{"formula": "Cs2Rb3AgSb2 (cesium rubidium silver antimonide)", "sg": "R-3m, no. 166", "xc": "r2SCAN+rVV10, harmonic", "highest r2SCAN phonon frequency [cm^-1]": 197, "most negative vibrational frequency with the r2SCAN meta-GGA (0 if all frequencies are real) [cm^-1]": 0, "lowest Γ-point optical phonon frequency (r2SCAN, negative if imaginary) [cm^-1]": 11, "Rb phonon band center from r2SCAN [cm^-1]": 65, "average force constant of the Rb atoms from the r2SCAN meta-GGA [N/m]": 24}